Computed values

| compound | space group | case | method | remark | result |
|---|---|---|---|---|---|
| Mo(CO)₆ adsorbed on Mo(321) with an H precoverage of 10.8 nm⁻² | - | slab cell with a surface area of 1.67 nm² | rev-vdW-DF2 | this method missed its lab check on clean surfaces; it may split as it lands; an adsorbed state may be short-lived | shift in adsorption energy vs. the clean surface (positive if weaker) 1.68 eV |
| the reaction HBr* → Br* + H* on Si-terminated tetragonal WSi2(112) precovered with 6.4 Br per nm² | - | 1.24 nm² cell | harmonic transition-state theory on rev-vdW-DF2 | this method missed its lab check on clean surfaces' barriers; the layer has a lower arrangement that the search missed; the surface itself rearranges | log10 of the reactive uptake coefficient at 300 °C, excluding site blocking by the layer -3.7 |
| bare Ru(0001) | - | C atom (in CH3; bonded to 3 H, and to 3 Ru of the surface) of reacted SiMe3(NHSiMe3) (split into C5H16NSi2 (on Ru) and CH3 (on Ru)), coverage 0.99 per nm² | RPBE ΔSCF on r2SCAN+rVV10 geometries | not checked against measurements; other products may be lower | core-level C 1s binding-energy shift (relative to C bonded to 3 H and Si in gaseous SiMe3(NHSiMe3), after adding the adsorbate-free surface's work function) -0.10 eV |
| reaction Cu(hfac)2* → Cu(hfac)* + hfac* on Al-terminated θ-CuAl2(001) precovered with 21.9 Cu per nm² | - | 1.83 nm² cell, hfac: hexafluoroacetylacetonate | harmonic transition-state theory on rev-vdW-DF2 | this method missed its lab check on clean surfaces' barriers; the surface itself rearranges; counts from the reactant's rearranged layer; the layer is metastable; only an estimate, as no saddle converged; may be too fast, as any rise to the separated fragments isn't counted | log10 of the reactive sticking coefficient at 300 °C 0.0 |
| ZrC | Fm-3m, No. 225 | vacancy-mediated migration of niobium, substituting for Zr, as a complex with a vacant Zr site | DFT (r2SCAN) | - | net atomic charge of Nb from Bader analysis, lowest-energy state 1.74 e; m_Nb, lowest-energy state 0.06 μB; defect relaxation volume in the ground state -0.7 Å^3; shortest Nb–C interatomic distance in the most stable configuration 2.06 Å |
| a single Ru adatom on two layers of pseudomorphic Cu on W(110) | - | - | DFT (PBEsol) | not checked against measurements; the adatom is metastable, as it's lower once it enters or rearranges the surface; it may sink or react before it hops; the adatom is partly embedded, or the surface buckles under it; functionals disagree on its spin; the added element's arrangement is assumed | surface exchange barrier 0.366 eV |
| amorphous oxide of In and Ga in the atomic ratio 2:1 | - | In atom (bonded to 5 O; 3.43 Å from the defect) at an O vacancy holding one H (charge -1; as H on metal; the missing O was bonded to 2 In and 1 Ga; nearest metals In at 1.9 Å, In at 2.0 Å, Ga at 2.8 Å, In at 3.4 Å and In at 3.4 Å) | HSE06 on r2SCAN geometries | such values missed their lab check, which had only other elements; a learned potential made the glass; it may ionize in a larger cell; metals trap two of the electrons, and in HSE06 such forms are almost never as stable as charge +1; includes a lasting rearrangement of the glass | ¹¹⁵In NQCC (C_Q) -287 MHz |
| the reaction SiClI3* → SiClI2* + I* on Si-terminated HfSi(210) (axes b < c < a) | - | - | harmonic transition-state theory on r2SCAN+rVV10//rev-vdW-DF2 | the same calculation in rev-vdW-DF2 missed its lab check on barriers; an adsorbate has partly split; a pose with a barely broken bond is lower; it probably has a faster way to split | log10 of the forward rate coefficient in s⁻¹ at 200 °C 12.1; log10 of the forward rate coefficient in s⁻¹ at 300 °C 12.2; log10 of the forward rate coefficient in s⁻¹ at 400 °C 12.2 |
| gas-phase protolysis SiH(CH₃)₂(N(CH₃)₂) + H₂ → SiH₂(CH₃)(N(CH₃)₂) + CH₄ | - | - | PW6B95-D3(BJ)//ωB97X-D3(BJ) | - | enthalpy change from reactants to products at 298 K -13.2 kJ/mol |
| otherwise H-terminated Si(110) | - | reaction GeCl4(g) → GeCl3* + Cl* (dissociative adsorption) at two top atoms that face each other across a trough (bare Si and bare Si), in-plane supercell area 1.25 nm² | RPBE//r2SCAN+rVV10 | not checked against measurements | adsorption energy of the reactant before it reacts (negative values mean binding) 0.21 eV; energy of the product relative to the separated reactants -1.93 eV |
| substitutional Cl at the O site in amorphous InGaZnO₄ | - | average over sites | DD-PBE0 + transition-state theory with r2SCAN prefactors | a learned potential made the glass; not checked against measurements; a lower hop is often missed; one hop doesn't show how mobile it is | log10 ν for the lowest-barrier Cl move to another site, ν in s⁻¹, q = +1, at 100 °C -10.3; log10 ν for the lowest-barrier Cl move to another site, ν in s⁻¹, q = +1, at 250 °C -3.6; log10 ν for the lowest-barrier Cl move to another site, ν in s⁻¹, q = +1, at 400 °C 0.1 |
| 4H-SiC(0001), with one H on each top Si atom | - | F atom (in ClF, which has no bond to the surface; bonded to Cl) of reacted ClF3 (split into ClF (with no bond to the surface) and 2 × F (on Si)), coverage 1.02 per nm² | r2SCAN+rVV10 | other products may be lower | d(F–Cl) 1.69 Å; height along the surface normal, measured from the adsorbate-free slab's topmost heavy atom 4.8 Å |
| Nb₂N | P-31m, No. 162 | germanium interstitial defect (Geᵢ) | RPBE on r2SCAN geometries | not checked against measurements; a lower, disordered structure isn't counted; it pushes an atom of N off its site | dissolution energy of Ge, referenced to bulk Ge 4.15 eV |
| Ga dangling bond with two As and one O back-bond near the Al₂O₃/cation-terminated In₀.₅Ga₀.₅As(001) interface | - | 0.5 Å into the In0.5Ga0.5As from interface 1, the upper cation-terminated (001) face of In0.5Ga0.5As against Al2O3, total charge 0, reaction: among the atoms of Ga• + NH3, a step that breaks N-H and forms Ga-H and Al-O | HISS | one path at one site in one model; an end point may not be fully relaxed; the path dips below its end; the products have a lower arrangement; not checked against measurements | final-state energy on the reaction path, measured from the unreacted neutral dangling bond and isolated NH₃ 1.17 eV |
| ordered Hf₀.₅Zr₀.₅O₂ | Pc, No. 7 | silicon–tantalum complex (Si_Hf–Ta_Hf), polar orthorhombic phase, Hf and Zr in alternate (001) planes, charge +1, C1 symmetry, local vibrational mode: the 3rd highest of 3 | DFT (r2SCAN) | its lab check passed, but had no case like this; may lie within the host's longitudinal optical band | ²⁸Si→³⁰Si isotope shift of the harmonic frequency for the defect's Si atom -9.9 cm^-1; change in harmonic vibrational frequency on ¹⁸O labelling of one ¹⁶O lying 1.68 Å from the Si of the defect -9.5 cm^-1 |
| the second intermediate in the aqueous cleavage of the Ge-O bond of Ge(OH)3-OH by water | - | 3 further explicit waters, in pure water, associative path; at this point: adduct | ωB97M-V/SMD//B3LYP-D4 | - | WBI(Ge–O_leaving) 0.66; IAO partial charge of the central Ge 1.72 e; IAO partial charge of the leaving oxygen atom -0.86 e |